Simulation summary

According to hybrid DFT (HSE06), the (V<sub>Zn</sub>–V<sub>O</sub>) defect complex in indium gallium zinc oxide (P2/m, monoclinic) (with its cations ordered, in its lowest form at each charge) (remark: not checked against measurements) has a relaxation volume (charge 0) of 0.1 Å³, a slope of the formation energy with tensile biaxial strain in the (001) plane (charge 0) of -117 meV/% and a slope of the formation energy with tensile strain under uniaxial stress along [100] (charge 0) of -77 meV/%.

According to optB88-vdW//rev-vdW-DF2, Co(cyclo[CCHCHCHCH])(CO)2 adsorbed on Co/Si-terminated CoSi(100) (remark: the same calculation in rev-vdW-DF2 missed its lab check; some starts fell apart, so it may be short-lived) has a formation energy (against Co(s), CH4(g), H2O(g) and H2(g)) of 7.32 eV.

According to r2SCAN + a Boltzmann size-effect model, YCu2Si2 (I4/mmm) ((001) top surface, current in that plane and perpendicular to [100], single crystal with fully diffuse surfaces) (remark: not checked against measurements; its bulk resistivity comes from a calculation that missed its lab check) has a square-wire resistivity at 295 K (5 nm wide) of 48.9 μΩ cm, a square-wire resistivity at 295 K (10 nm wide) of 29.1 μΩ cm and a square-wire resistivity at 295 K (20 nm wide) of 19.1 μΩ cm.

According to r2SCAN+rVV10, the reaction RuO4 → RuO3* + O* at a full inhibitor layer of N,N-dimethylaniline (bound by PhNMe2 → C8H10N* + ½ H2; 2.2 per nm²), less one molecule per cell, on bare TiN(100) surface (1.78 nm² cell) (remark: not checked against measurements; its electronic state is in doubt; other bonds change too) has a reaction energy (from the separated reactants to the adsorbed products) of -9.21 eV.

According to one-shot HSE06 on r2SCAN+rVV10 orbitals and geometries, a free-standing (111) film of 5 cation layers cut from monoclinic (P21/c) HfO2 (with 1 HCl taken up on each face per 49 Å² cell) (remark: not checked against measurements) has a surface energy (mean of both faces, relative to the crystal and free HCl at 0 K) of 0.76 J/m², an energy relative to the bulk monoclinic (P21/c) phase and free HCl at 0 K of 229.4 meV per cation and an energy change from the bare film (per HCl taken up, negative if favorable) of -1.804 eV.

At the LAK on r2SCAN geometries level, an O atom (bonded to 4 In; 2.64 Å from the defect) at interstitial H (charge -1; as H on metal; nearest metals Zn at 1.7 Å, In at 2.3 Å, In at 2.4 Å, In at 2.5 Å and In at 3.0 Å) in amorphous In-Ga-Zn oxide (In:Ga:Zn = 4:1:1) (remark: such values missed their lab check; a learned potential made the glass; usually not the lowest form at this charge; includes a lasting rearrangement of the glass) shows a quadrupole coupling C_Q of ¹⁷O of -1.65 MHz.

According to DFT (r2SCAN), o-Hf<sub>0.5</sub>Zr<sub>0.5</sub>O<sub>2</sub> (Pca2₁, polar) ((101) film at -1% biaxial strain, one quasi-random Hf16Zr16O64 cell, single domain, axis 1 the long one and 3 along the polarization as counted from fluorite) (remark: not checked against measurements) has a piezoelectric constant d33,f of a clamped film (along its normal) of -5.00 pm/V.

At the r2SCAN+rVV10 level, Ru (single atom) / free-standing pristine 1L 1T-TiS<sub>2</sub> (remark: not checked against measurements; assumes that the spin changes freely) shows a barrier to pass through the sheet from where it lands of 1.63 eV and a barrier to pass through the sheet from its deepest site of 1.76 eV.

According to PBE0-D3(BJ)//ωB97X-D3(BJ), gaseous SbBr2 (name: antimony dibromide) (remark: not checked against measurements) has a vertical ionization energy of 8.15 eV, an adiabatic ionization energy of 8.10 eV and a vertical electron affinity of 1.69 eV.

At the hybrid DFT (HSE06) level, a V<sub>O</sub> center in hafnium(IV) silicate (I4<sub>1</sub>/amd, tetragonal) (charge +1, spin 1/2, about Cs symmetry, nucleus: O with 1 Si at 1.61 Å and 2 Hf at 2.13 to 2.29 Å, 1.61 Å from the atom with the most spin, mean of 2 alike) (remark: this charge is never the stable one) shows an isotropic ¹⁷O hyperfine coupling a of -29.9 MHz, an axial ¹⁷O hyperfine coupling b (A∥ = a + 2b) of -9.26 MHz, a quadrupole coupling eQVzz/h of ¹⁷O of -3.11 MHz, a field-gradient asymmetry η of 0.72, a net spin on the atom (in its Voronoi cell) of 0.054 electrons and a net s spin on the atom (in its PAW sphere) of 0.004 electrons.

According to r2SCAN-D4/SMD//B3LYP-D4, the aqueous cleavage of the Si-N bond of Si(NHSiH3)2F-NHSiH3 (a cluster model of silicon nitride) by water (helped by NH3) (3 further explicit waters, etchant at 1 mol/L, associative path) (remark: this method missed its lab check; a lower path may exist; ωB97M-V's Si-N barriers are far below those from measured etch rates) has a Gibbs energy barrier at 25 °C (largest rise from the reactants or any minimum reached first) of 44.7 kJ/mol and a log10 of the Eyring rate per bond in s⁻¹ (25 °C, 1 mol/L of etchant) of 5.0.

At the rev-vdW-DF2//r2SCAN+rVV10 level, the reaction Zn* + 2 F* + Al(CH3)3(g) → ZnF(CH3)(g) + AlF(CH3)2(g) at the added Zn atom (originally bonded to 5 F) on (110) surface of ZnF<sub>2</sub> with one extra ZnF<sub>2</sub> unit (1.65 nm² cell) (remark: r2SCAN+rVV10 missed its lab check on which materials etch) shows an overall reaction energy per atom removed of 0.23 eV.

According to DFT (r2SCAN), the I3 (T2) stacking fault on (0001) in hafnium metal (P6<sub>3</sub>/mmc, hexagonal) (remark: rough) has an expansion normal to the fault of 0.11 Å.

According to one-shot HSE06 on r2SCAN+rVV10 orbitals and geometries, a free-standing ZrO<sub>2</sub> slab (parent phase: monoclinic P21/c, orientation: (-111), cation layers: 2) (with 4 × (O replaced by 2 F) on each face per 44 Å² cell) (remark: not checked against measurements; it may have no barrier to the lower form; only metastable; the k-mesh can miss a band edge) has an ionisation energy (face with the higher vacuum level) of 10.52 eV, an ionisation energy (face with the lower vacuum level) of 10.46 eV, an electron affinity (face with the higher vacuum level) of 4.20 eV, an electron affinity (face with the lower vacuum level) of 4.14 eV and a computed band gap (counting any surface states) of 6.32 eV.

At the rev-vdW-DF2 level, the reaction Ru(tmm)* → Ru* + tmm* on Ru/Si-terminated CsCl-type RuSi(110) (tmm: trimethylenemethane) shows a Ru-C distance in the transition state (breaking bond) of 2.92 Å, a magnitude of the transition state's imaginary frequency (rigid slab) of 73 cm-1, a net Bader charge on the adsorbate in the transition state of -1.53 e and a zero-point correction to the forward barrier of -0.06 eV.

At the hybrid DFT (HSE06) level, a Mo<sub>Al</sub> center in aluminium nitride (in its lowest form at each charge) (remark: the spin is unsure; not checked against measurements) shows a relaxation volume (charge 0) of 5.4 Å³, a slope of the formation energy with tensile biaxial strain in the (001) plane (charge 0) of -191 meV/%, a slope of the formation energy with tensile strain under uniaxial stress along [100] (charge 0, minimum over orientations) of -83 meV/% and a slope of the formation energy with tensile strain under uniaxial stress along [100] (charge 0, maximum over orientations) of -60 meV/%.